Computed values

Compound & Case & Theory & Remark & Isotropic hyperfine coupling constant of ⁶⁷Zn [MHz] & Axial component (A∥ − A$_{iso}$)/2 of the ⁶⁷Zn hyperfine tensor [MHz] \\
\hline
zinc monoxide & Li replacing Zn neighboring S replacing O (Li$_\text{Zn}$–S$_\text{O}$), charge 0, spin 1/2, about Cs symmetry, nucleus: Zn with 3 O at 1.93 to 1.95 Å and 1 S at 2.30 Å, 2.3 Å from the atom with the most spin & hybrid DFT (HSE06) & this charge is never the stable one; the isotropic part lacks core polarization & -14.4 & 2.19 \\